Computed values

Q: What does EV93 give for RbCdCl2Br (P4/mmm)?
A: The electron band mass is 0.26 m0.

Task: estimate the PBEsol result for BaGe3Te4 (Pm).
Answer: electron band mass 0.31 m0

Task: estimate the LDA result for Au2Br3Cs (Cmcm, No. 63).
Answer: electron band mass 0.33 m0

Task: estimate the PBEsol result for Br6GaRb (P1, No. 1) (remark: doubtful).
Answer: electron band mass 1.94 m0

Q: What does HSE06 give for Cu6MoS8Sn (F-43m, No. 216) (+3.6% shear strain between [110] and [001]) (remark: doubtful)?
A: The electron band mass is 1.95 m0.

Task: estimate the HSE06 result for zinc-blende BeS (F-43m) (+1.5% biaxial strain in the (111) plane).
Answer: electron band mass 0.36 m0

Task: estimate the HSEsol result for C28H12F4N4O2S2 (P-1, No. 2) (remark: doubtful).
Answer: electron band mass 2.29 m0

Task: estimate the vdW-DF-C09 result for 1T-hafnium disulfide (+2% uniaxial strain along [0001], other dimensions held).
Answer: electron band mass 0.52 m0

Q: What does mBEEF give for Br6CdSn (R-3, No. 148)?
A: The electron band mass is 0.41 m0.

Q: What does r2SCAN+D3(BJ) give for C9H10As2 (P21, No. 4) (remark: doubtful)?
A: The electron band mass is 3.17 m0.

Task: estimate the r2SCAN-L result for SiH4 (silane) (C2/c, No. 15) (at 2 GPa).
Answer: electron band mass 0.58 m0

Task: estimate the r2SCAN result for In4GaP3As2 (Imm2).
Answer: electron band mass 0.05 m0